DFT results

* LiFePdF6 (space group P4_2nm, #102): DFT (r2SCAN) largest atomic magnetic moment 3.99 μB, saturation magnetization 0.33 T, energy of the lowest non-ferromagnetic order relative to the ferromagnetic state 0.6 meV per magnetic atom
* Na3Mg2MnSe6 (space group C2/m, #12): DFT (r2SCAN) Se p contribution to the DOS at the Fermi level 96 %
* HgAu2Ti4N3 (space group R-3m, #166): DFT (r2SCAN) density 10.53 g cm⁻³, cohesive energy 5.32 eV/atom, density of states at the Fermi energy 0.399 per eV per atom
* BaCdO2 (space group P4/mmm): DFT (r2SCAN) total magnetic moment per atom 0.00 μB/atom
* NaCuZrS3 (space group Pnma): DFT (r2SCAN) total magnetic moment per atom 0.00 μB/atom
* Cs2NaCrF6 (space group R-3m): DFT (r2SCAN) total magnetic moment per atom 0.30 μB/atom
* BaMnCoAs2 (space group P4/mmm, #123): DFT (r2SCAN) formation energy -0.80 eV/atom
* perovskite ferrous titanate: r²SCAN+U density 4.99 g cm⁻³; vs measured: FeTiO3 (ilmenite, R-3): density 4.72 g/cm³ (from specific gravity)